First-principles data

film of BaAu2P4 (001) on Pr2O2Se (0001) by r²SCAN+rVV10 → shortest distance across 1.67 Å
film of TaRu (101) on PbSe (100) by r²SCAN+rVV10 → shortest distance across 2.52 Å, interface dipole 0.642 eV
film of Nb (100) on SnO (001) by r²SCAN+rVV10 → shortest distance across 2.81 Å, interface dipole -0.368 eV
C2/m NbTe2(20-1) on R-3m RbNdO2(0001) by r²SCAN+rVV10 → shortest distance across 3.75 Å, interface dipole 3.24 eV
film of NiB (111) on LaCuO2 (01-12), coincidence cell 2 by r²SCAN+rVV10 → shortest distance across 1.35 Å, interface dipole 0.855 eV
film of NbGe2 (0001) on Li2O (111) by r²SCAN+rVV10 → shortest distance across 1.90 Å, interface dipole 2.36 eV
film of Au (100) on Na2PtO2 (010), coincidence cell 2 by r²SCAN+rVV10 → shortest distance across 2.73 Å, interface dipole 1.74 eV
film of TaAs (101) on AlSb (110) by r²SCAN+rVV10 → shortest distance across 2.52 Å, interface dipole 0.471 eV